zb-GaN:Sr,Hf with Sr on 12.5% and Hf on 12.5% of cation sites, no applied stress, one SQS realization with cell contents Ga$_{36}$Sr$_{6}$Hf$_{6}$N$_{48}$
functional: r2SCAN+rVV10
CN_eff(N): 3.6
mean bond length at N sites: 1.982 Å

layered hexagonal AlN alloyed with B and La (8.33% and 8.33% of the cation sublattice, respectively), flat layers imposed, no applied stress, one SQS realization with cell contents Al$_{40}$B$_{4}$La$_{4}$N$_{48}$
functional: r2SCAN+rVV10
CN_eff(N): 3.3
mean bond length at N sites: 1.851 Å

layered hexagonal (held flat) AlN with Zn on 25% of the cation sites and Sn on 25% of the cation sites, stress-free, one quasi-random Al24Zn12Sn12N48 cell
functional: r2SCAN+rVV10
CN_eff(N): 4.0
mean bond length at N sites: 2.000 Å